Compound	Space group	Case	Method	Remark	Result
clean anatase TiO₂(101) surface	-	ordered monolayer of the amine C10H6F17N (R-NH2 → RNH2*, R = 1H,1H,2H,2H-perfluorodecyl), packing density 2.07 molecules/nm², 2 per supercell	rev-vdW-DF2	this kind of calculation missed its lab check; such tilts were far too large	mean tilt of the tails from the surface normal 60.5 degrees
Al-terminated D022 Al3Nb(101) with a flat, clean surface	-	surface termination: first layer 0.88 Å above second layer ((Nb)), primitive in-plane cell	PBEsol + Boltzmann transport	the same calculation in r2SCAN missed its lab check on pure metals	diffuseness 1 - p of electron scattering (share of drift momentum lost, 0 if specular) 0.509; added resistivity times thickness per surface of a thick film (averaged over current directions) 70.85 μΩ cm nm; added resistivity times thickness per surface of a thick film (current along [010]) 29.57 μΩ cm nm; added resistivity times thickness per surface of a thick film (current along [10-1]) 111.15 μΩ cm nm; diffuseness 1 - p of electron scattering (share of drift momentum lost, 0 if specular) (before relaxation) 0.503; added resistivity times thickness per surface of a thick film (if it were fully diffuse) 139.25 μΩ cm nm
(0001) face of beta-Si₃N₄ bearing 6.0 NH₂ and 6.0 NH species per square nanometre	-	C atom (in C4H11NSi; bonded to 2 H, N and C) of the adsorbed product of the step N-SiH2(NEt2)* + H → N-SiH2(NEtCHMe)* + H2 (earlier: SiH2(NEt2)2 binds at N-H and loses NEt2 as HNEt2), areal coverage of 0.67 per square nanometer	r2SCAN ΔSCF on r2SCAN+rVV10 geometries	its lab check passed, but had no case like this; the product may have lower forms	core-level C 1s binding energy (from the vacuum level of the adsorbate-free surface, calibrated to one measured line) 290.05 eV
bare Ru(0001) surface	-	reaction Hf(NMe2)4 → Hf(NMe2)3* + NMe2* (Hf(NMe2)4 = tetrakis(dimethylamido)hafnium) at a full inhibitor layer of CF3COOH (bound by CF3COOH → C2O2F3* + ½ H2; 6.3 per nm²), in-plane cell area 1.57 nm², pressure of the gas 10 Pa	transition-state theory on rev-vdW-DF2//r2SCAN+rVV10	not checked against measurements; from a constrained structure, not a true saddle; its electronic state is in doubt; the adsorbed precursor is ionized, so this holds only at about one per cell; the inhibitors move aside, over an unknown barrier; with estimated vibrations	log10 of the rate constant of the reaction from the adsorbed state in s⁻¹ (250 °C) -54.2
gaseous CHF2CHF	-	name: 1,2,2-trifluoroethyl radical	ωB97X-D3(BJ)	-	lowest Hirshfeld spin population on one CH group 0.08; highest Hirshfeld spin population on one CH group 0.73
gaseous Fe(CO)4(PH3)⁻	-	doublet, in loosely held pieces, anion of: tetracarbonyl(phosphine)iron	ωB97X-D3(BJ)	-	Hirshfeld charge on the Fe atom -0.15 e; Hirshfeld spin population on the Fe atom 0.83
Ge substitutional at the W site of freestanding single-layer 2H-WS₂	-	-	r2SCAN+rVV10	such values missed their lab check	transition level above valence band (+1/0) 0.08 eV; transition level below conduction band (+1/0) 1.89 eV; transition level relative to the vacuum level (+1/0) -5.87 eV; transition level above valence band (0/-1) 1.00 eV; transition level below conduction band (0/-1) 0.97 eV; transition level relative to the vacuum level (0/-1) -4.95 eV
Y3Os8B6	Fmmm	r2SCAN structure, axes a < b < c	r2SCAN + Boltzmann transport with a constant relaxation time	this method missed its lab check on Hall coefficients for a constant mean free path	ordinary weak-field Hall coefficient at 295 K (negative if electron-like) (field along a) 4.11 ×10⁻¹⁰ m³/C; ordinary weak-field Hall coefficient at 295 K (negative if electron-like) (field along b) 7.62 ×10⁻¹⁰ m³/C; ordinary weak-field Hall coefficient at 295 K (negative if electron-like) (field along c) -2.94 ×10⁻¹⁰ m³/C; ordinary weak-field Hall coefficient at 295 K (negative if electron-like) (averaged over directions) 2.93 ×10⁻¹⁰ m³/C
gas-phase dissociative electron attachment e⁻ + GeMe3(vinyl) → GeMe3 + C2H3⁻	-	-	PBE0-D3(BJ)//ωB97X-D3(BJ)	not checked against measurements	thermochemical threshold energy at 0 K 3.14 eV
substitutional Ru at the Co site 0.1 Å below the Co/Si-terminated CoSi(100) surface	-	-	rev-vdW-DF2	this method missed its lab check on pure metals; the clean slab may be magnetic	substitution energy (Ru taken from solid Ru, Co returned to ferromagnetic solid Co) 0.05 eV
nitrogen substituting for oxygen in amorphous indium zinc oxide with In:Zn = 2:1	-	O site originally coordinated by three In at 2.11, 2.14 and 2.16 Å and one Zn at 2.39 Å	HSE06 hybrid DFT	a learned potential made the glass; not checked against measurements, and a related check on crystals missed; the RPA puts such levels lower in energy; one site in one model	transition level below conduction band (+1/-1) 0.03 eV
cyclo[C(CHCH₃)CHCHCHCH]_ad + O_ad → cyclo[C(CHCH₂)CHCHCHCH]_ad + OH_ad on the (211) surface of Ir	-	-	rev-vdW-DF2	-	C-H distance in the transition state (breaking bond) 1.37 Å; H-O distance in the transition state (forming bond) 1.23 Å; magnitude of the transition state's imaginary frequency (rigid slab) 1406 cm-1; net Bader charge on the adsorbate in the transition state -0.66 e; zero-point correction to the forward barrier -0.14 eV
otherwise H-covered 4H-SiC(000-1) with bilayer steps	-	reaction CH3* → CH3(g) (desorption of a radical) at a surface Si atom at a step's edge, a neighbouring Si bears H, 2.62 nm² cell	HSE06-D3(BJ)//r2SCAN+rVV10	not checked against measurements	desorption energy 3.77 eV
decomposition of surface-bound SiH₃ to surface-bound SiH₂ and hydrogen adatom on Ni(111)	-	-	RPBE//rev-vdW-DF2	-	activation barrier from the adsorbed reactant 0.04 eV
ZrGa2-type TiAl₂	-	r2SCAN-optimized geometry with lattice parameters a < c < b	r2SCAN + Boltzmann transport with a constant mean free path	this method missed its lab check; the bands' parts of the mean Hall coefficient nearly cancel, so unequal scattering could change even its sign	ordinary weak-field Hall coefficient at 295 K (negative if electron-like) (field along a) -1.07 ×10⁻¹⁰ m³/C; ordinary weak-field Hall coefficient at 295 K (negative if electron-like) (field along b) -0.551 ×10⁻¹⁰ m³/C; ordinary weak-field Hall coefficient at 295 K (negative if electron-like) (field along c) 0.943 ×10⁻¹⁰ m³/C; ordinary weak-field Hall coefficient at 295 K (negative if electron-like) (averaged over directions) -0.227 ×10⁻¹⁰ m³/C
MoF6 adsorbed on bare Cu2O(111)	-	coverage 0.81 per nm², intact	r2SCAN+rVV10	partly dissociated, with a bond stretched by over 18%; the gap nearly closes, so it's sensitive to the cell and method; distant slab atoms move, so it may depend on the cell's size; the surface is metastable, as it has a lower form	net Bader charge on the adsorbate -1.08 e; vacuum level shift on adsorption 1.25 eV; magnitude of the adsorbate's Hirshfeld spin moment 1.04 μB
CCHCHCC on the Al/Ni-terminated (110) surface of NiAl at an initial O coverage of 8.5 atoms nm⁻²	-	0.94 nm² surface supercell	r2SCAN+rVV10//rev-vdW-DF2	the same calculation in rev-vdW-DF2 missed its lab check on clean surfaces; the layer rearranges into a higher form than its reference, and a lower one may exist	formation energy (against CH4(g) and H2(g)) 8.82 eV; change in adsorption energy from the clean surface (positive if weaker) 0.76 eV
octafluorocyclobutane adsorbed on dried amorphous SiO2, with strained, exposed Si and 1.4 free OH per nm²	-	0.69 intact molecules per nm²	r2SCAN+rVV10	this method missed its lab check; one small patch, and a learned potential made the glass; the surface is metastable, as it has a lower form	adsorption energy (negative if bound) -0.54 eV
hydroxylated monoclinic ZrO2(-111), with 4.5 bridging OH per nm²	-	reaction C3H9OSi* + H2O → C3H10OSi + OH* at a full inhibitor layer of (dimethylamino)trimethylsilane (bound by SiMe3(NMe2) + H* → SiC3H9* + C2H7N; 3.0 per nm²), 1.33 nm² cell, gas at 10 Pa	transition-state theory on optB88-vdW//r2SCAN+rVV10	r2SCAN+rVV10 missed its lab check on layers' densities and losses; a higher saddle may lie on the way	log10 of the net rate per site in s⁻¹, ignoring competing reactions (150 °C) -2.4; log10 of the net rate per site in s⁻¹, ignoring competing reactions (250 °C) -1.2; log10 of the net rate per site in s⁻¹, ignoring competing reactions (350 °C) -0.9; log10 of the net rate per site in s⁻¹, ignoring competing reactions (450 °C) -0.7
Σ = 5 (210) symmetric tilt boundary about [001] in fcc copper decorated with substitutional tellurium	-	boundary decorated with one Te atom per 0.14 nm², elongated along its normal at 0 K with the cross-section held fixed, bicrystal cell of 30 sites, smallest width 3.6 Å, interboundary distance 12 Å	RPBE	not checked against measurements	change in the ideal tensile strength from the clean boundary's -48.5 %
gas-phase reaction Hf(CH3)2Cp2 + cyclo[CH2SiH2CH2SiH2] → Hf(CH2SiH2CH2SiH2CH3)(CH3)Cp2	-	second reactant: a molecular model of a carbosilane ring of two Si; surface modeled: a low-k organosilicate	ωB97X-D3(BJ)	-	Hf-C distance (reacting bond in the first reactant) 2.25 Å; Hf-C Mayer bond order (reacting bond in the first reactant) 1.07; Hirshfeld charge on the Hf in the first reactant 0.53 e; Si-C distance (reacting bond in the second reactant) 1.89 Å; Si-C Mayer bond order (reacting bond in the second reactant) 1.03; Hirshfeld charge on the Si at the reaction site in the second reactant 0.34 e
reaction Ta(CH3)* → Ta* + CH3* on N-terminated ε-TaN(10-11)	-	-	rev-vdW-DF2	-	Ta-C distance in the transition state (breaking bond) 2.65 Å; magnitude of the transition state's imaginary frequency (rigid slab) 87 cm-1; net Bader charge on the adsorbate in the transition state 0.49 e; zero-point correction to the forward barrier 0.00 eV
indium gallium oxide (amorphous, 3 In per 1 Ga)	-	In atom (bonded to 6 O; 3.36 Å from the defect) at an O vacancy holding one H (charge +1; as H on metal; the missing O was bonded to 1 In and 2 Ga; nearest metals Ga at 2.1 Å, In at 2.3 Å, Ga at 2.7 Å, Ga at 3.3 Å and In at 3.5 Å)	LAK on r2SCAN geometries	such values missed their lab check, which had only other elements; a learned potential made the glass	quadrupole coupling C_Q of ¹¹⁵In 177 MHz
the reaction Al(CH2CHCH2)(C2H5)* → Al(CH2CHCH2)* + C2H5* on Al/Ir-terminated IrAl(110)	-	-	rev-vdW-DF2	-	Al-C distance in the transition state (breaking bond) 2.95 Å; magnitude of the transition state's imaginary frequency (rigid slab) 36 cm-1; net Bader charge on the adsorbate in the transition state 0.64 e; zero-point correction to the forward barrier -0.02 eV
diamond cubic Si	Fd-3m	Pt on Si's site, charge -1, spin 1/2, about C1 symmetry, nucleus: Si with 1 Pt at 2.32 Å and 3 Si at 2.34 to 2.40 Å, 2.32 Å from the atom with the most spin	DD-PBE0 on HSE06 geometries	not the lowest state that a search found; the ground state is unsure	net spin on the atom (in its Voronoi cell) 0.111 electrons
bare Pt(111) surface	-	inhibitor layer of butanethiol (bound by BuSH → C4H9S* + ½ H2), 1.67 nm² surface unit cell	r2SCAN+rVV10	this method missed its lab check on layers' densities and losses	reaction energy per added molecule (from 0 to 0.6 per nm²) -2.19 eV; reaction energy per added molecule (from 0.6 to 1.2 per nm²) -2.36 eV; reaction energy per added molecule (from 1.2 to 1.8 per nm²) -1.92 eV; reaction energy per added molecule (from 1.8 to 2.4 per nm²) -2.02 eV; reaction energy per added molecule (from 2.4 to 3.6 per nm²) -1.66 eV; reaction energy per added molecule (from 3.6 to 4.2 per nm²) -1.78 eV
nickel monosilicide (NiSi)	Pnma	Mo replacing Si (Mo_Si), Δμi ≤ 0 and vacancy E_f ≥ 0 as the only bounds on the rich limits, no limits from other compounds	RPBE on r2SCAN geometries	not checked against measurements	solution energy (Ni-rich, Mo from bulk Mo) 1.78 eV; solution energy (Si-rich, Mo from bulk Mo) 2.71 eV
IGZO (InGaZnO₄)	P2/m	Al–vacancy defect pair (Al_Ga–Vac_O), Ga and Zn ordered in rows, charge 0, on the O site with 2 Ga at 1.88 to 2.15 Å and 2 Zn at 1.97 Å, atom: Al with 4 O at 1.76 to 1.78 Å, part of the defect	r2SCAN meta-GGA	the vacancy's electrons may be shared out unevenly	Bader charge of Al (ground state) 2.48 e
the gas-phase dissociative electron attachment e⁻ + RuH2(CO)3 → RuH(CO)3⁻ + H	-	-	ωB97M-V//ωB97X-D3(BJ)	not checked against measurements	thermochemical threshold energy at 0 K 0.93 eV
CHC-covered Ru/Si-terminated RuSi(110) in the CsCl structure	-	0.97 nm² surface supercell	rev-vdW-DF2	-	work function (1.0 per nm²) 4.87 eV; mean Bader charge per adsorbate (1.0 per nm²) -1.14 e; work function (2.1 per nm²) 4.63 eV; mean Bader charge per adsorbate (2.1 per nm²) -1.12 e; work function (4.1 per nm²) 4.26 eV; mean Bader charge per adsorbate (4.1 per nm²) -1.15 e
the reaction MoOF4* + H* → MoOF3* + HF* on Mo(110)	-	-	optB88-vdW//rev-vdW-DF2	this method puts whole depositions too far uphill	reaction energy (each species adsorbed separately) 1.13 eV
W3CoB3	Cmcm	r2SCAN structure, axes a < b < c	LAK	-	ballistic conductance per area (across the (001) plane) 0.509 ×10¹⁵ S/m²; ballistic conductance per area (across the (100) plane) 0.433 ×10¹⁵ S/m²; ballistic conductance per area (across the (010) plane) 0.333 ×10¹⁵ S/m²; ballistic conductance per area (across the (110) plane) 0.426 ×10¹⁵ S/m²; ballistic conductance per area (across the (101) plane) 0.441 ×10¹⁵ S/m²; ballistic conductance per area (across the (011) plane) 0.417 ×10¹⁵ S/m²